Calculated properties

When PdSc₆As₂S₃ (#12) is calculated with DFT (r2SCAN), the mean Bader basin volume (Sc) is 10.9 Å³, the mean Bader basin volume (Pd) is 28.5 Å³, the mean Bader basin volume (As) is 28.8 Å³ and the mean Bader basin volume (S) is 25.5 Å³.

We ran DFT (r2SCAN) on Th₂N₂Te (#139) and found that its mean Bader basin volume (Th) is 20.9 Å³, its mean Bader basin volume (N) is 14.1 Å³ and its mean Bader basin volume (Te) is 41.1 Å³.

We ran r2SCAN+U on LaCo3O6 (C2/m) and found that its mean Bader basin volume (La) is 20.3 Å³, its mean Bader basin volume (Co) is 7.2 Å³ and its mean Bader basin volume (O) is 12.4 Å³.

When VSe2 (C2/m) is calculated with r2SCAN+rVV10, the mean Bader basin volume (V) is 9.7 Å³ and the mean Bader basin volume (Se) is 26.0 Å³.

When Au₅Cu (#12) is calculated with DFT (r2SCAN), the mean Bader basin volume (Cu) is 11.6 Å³ and the mean Bader basin volume (Au) is 17.7 Å³.

We ran DFT (r2SCAN) on Ir₂CoTa (#123) and found that its mean Bader basin volume (Ta) is 11.5 Å³, its mean Bader basin volume (Co) is 10.6 Å³ and its mean Bader basin volume (Ir) is 17.1 Å³.

When SnInRbBr₆ (#149) is calculated with r2SCAN+rVV10, the mean Bader basin volume (Rb) is 29.6 Å³, the mean Bader basin volume (In) is 15.2 Å³, the mean Bader basin volume (Sn) is 24.0 Å³ and the mean Bader basin volume (Br) is 41.8 Å³.

When Cs₂SiH₄F₂ (#12) is calculated with DFT (r2SCAN), the mean Bader basin volume (Cs) is 34.8 Å³, the mean Bader basin volume (Si) is 3.7 Å³, the mean Bader basin volume (H) is 11.7 Å³ and the mean Bader basin volume (F) is 15.2 Å³.

When ScMgCsS₃ (#63) is calculated with r2SCAN+rVV10, the mean Bader basin volume (Cs) is 36.5 Å³, the mean Bader basin volume (Mg) is 5.7 Å³, the mean Bader basin volume (Sc) is 10.5 Å³ and the mean Bader basin volume (S) is 34.0 Å³.

We ran r2SCAN+rVV10 on CdAgNa₂Br₆ (#1) and found that its mean Bader basin volume (Na) is 9.6 Å³, its mean Bader basin volume (Ag) is 18.3 Å³, its mean Bader basin volume (Cd) is 17.4 Å³ and its mean Bader basin volume (Br) is 37.4 Å³.

When NiTe4O12 (P1) is calculated with r2SCAN+U, the mean Bader basin volume (Ni) is 8.6 Å³, the mean Bader basin volume (Te) is 10.0 Å³ and the mean Bader basin volume (O) is 13.4 Å³.

When ZnMg₃La₄ (#123) is calculated with DFT (r2SCAN), the mean Bader basin volume (La) is 30.9 Å³, the mean Bader basin volume (Mg) is 29.4 Å³ and the mean Bader basin volume (Zn) is 29.2 Å³.

When FeHCl₄ (#11) is calculated with r2SCAN+U+rVV10, the mean Bader basin volume (Fe) is 11.1 Å³, the mean Bader basin volume (H) is 4.3 Å³ and the mean Bader basin volume (Cl) is 32.2 Å³.

We ran DFT (r2SCAN) on Mg2Ni5B2As (P4/mbm) and found that its mean Bader basin volume (Mg) is 5.1 Å³, its mean Bader basin volume (Ni) is 13.1 Å³, its mean Bader basin volume (B) is 9.0 Å³ and its mean Bader basin volume (As) is 16.8 Å³.

When In₄Pd₂CeNa (#38) is calculated with DFT (r2SCAN), the mean Bader basin volume (Na) is 9.4 Å³, the mean Bader basin volume (Ce) is 22.9 Å³, the mean Bader basin volume (Pd) is 24.1 Å³ and the mean Bader basin volume (In) is 25.2 Å³.

When SnGa₂Sr₈ (#12) is calculated with DFT (r2SCAN), the mean Bader basin volume (Sr) is 28.1 Å³, the mean Bader basin volume (Ga) is 65.5 Å³ and the mean Bader basin volume (Sn) is 74.9 Å³.

We ran DFT (r2SCAN) on LiZnBO3 (P-1) and found that its mean Bader basin volume (Li) is 3.0 Å³, its mean Bader basin volume (Zn) is 10.3 Å³, its mean Bader basin volume (B) is 1.5 Å³ and its mean Bader basin volume (O) is 14.8 Å³.

We ran DFT (r2SCAN) on AuPt₆Ni₂ (#12) and found that its mean Bader basin volume (Ni) is 10.4 Å³, its mean Bader basin volume (Pt) is 16.1 Å³ and its mean Bader basin volume (Au) is 16.0 Å³.

When La5Ga3 (I4/mcm) is calculated with DFT (r2SCAN), the mean Bader basin volume (La) is 27.6 Å³ and the mean Bader basin volume (Ga) is 33.2 Å³.

We ran DFT (r2SCAN) on hexagonal InNi₂ (#194) and found that its mean Bader basin volume (Ni) is 12.8 Å³ and its mean Bader basin volume (In) is 15.2 Å³.

We ran DFT (r2SCAN) on Sc₅As₂ (#15) and found that its mean Bader basin volume (Sc) is 17.3 Å³ and its mean Bader basin volume (As) is 31.7 Å³.

We ran DFT (r2SCAN) on Zr₆ON (#163) and found that its mean Bader basin volume (Zr) is 20.4 Å³, its mean Bader basin volume (O) is 10.6 Å³ and its mean Bader basin volume (N) is 11.8 Å³.

We ran DFT (r2SCAN) on Ru₆Bi₄O₁₉ (#1) and found that its mean Bader basin volume (Bi) is 18.4 Å³, its mean Bader basin volume (Ru) is 9.8 Å³ and its mean Bader basin volume (O) is 12.1 Å³.

When ReMgSr₂O₆ (#12) is calculated with DFT (r2SCAN), the mean Bader basin volume (Sr) is 15.8 Å³, the mean Bader basin volume (Mg) is 4.4 Å³, the mean Bader basin volume (Re) is 9.0 Å³ and the mean Bader basin volume (O) is 12.9 Å³.

We ran DFT (r2SCAN) on Sn₆Au₂Co (#14) and found that its mean Bader basin volume (Co) is 14.4 Å³, its mean Bader basin volume (Au) is 24.5 Å³ and its mean Bader basin volume (Sn) is 23.5 Å³.

We ran r2SCAN+rVV10 on PbCs₂S₂ (#14) and found that its mean Bader basin volume (Cs) is 39.5 Å³, its mean Bader basin volume (Pb) is 32.2 Å³ and its mean Bader basin volume (S) is 37.9 Å³.

When Ta₉Ir₂S₆ (#189) is calculated with DFT (r2SCAN), the mean Bader basin volume (Ir) is 21.7 Å³, the mean Bader basin volume (Ta) is 14.4 Å³ and the mean Bader basin volume (S) is 22.5 Å³.

When Pd₄ScSr₂Ge₃ (#115) is calculated with DFT (r2SCAN), the mean Bader basin volume (Sr) is 18.4 Å³, the mean Bader basin volume (Sc) is 12.3 Å³, the mean Bader basin volume (Pd) is 23.1 Å³ and the mean Bader basin volume (Ge) is 20.6 Å³.

We ran r2SCAN+rVV10 on AlSr₅I₅ (#12) and found that its mean Bader basin volume (Sr) is 22.8 Å³, its mean Bader basin volume (Al) is 64.1 Å³ and its mean Bader basin volume (I) is 56.0 Å³.

When Li3PmTb2S6 (C2/m) is calculated with DFT (r2SCAN), the mean Bader basin volume (Li) is 4.0 Å³, the mean Bader basin volume (Pm) is 17.8 Å³, the mean Bader basin volume (Tb) is 15.8 Å³ and the mean Bader basin volume (S) is 31.8 Å³.

When Ni₃Dy₂B₆ (#65) is calculated with DFT (r2SCAN), the mean Bader basin volume (Dy) is 13.6 Å³, the mean Bader basin volume (Ni) is 11.3 Å³ and the mean Bader basin volume (B) is 8.9 Å³.

When NbTaSnO₆ (#163) is calculated with DFT (r2SCAN), the mean Bader basin volume (Sn) is 19.6 Å³, the mean Bader basin volume (Ta) is 9.1 Å³, the mean Bader basin volume (Nb) is 9.0 Å³ and the mean Bader basin volume (O) is 14.7 Å³.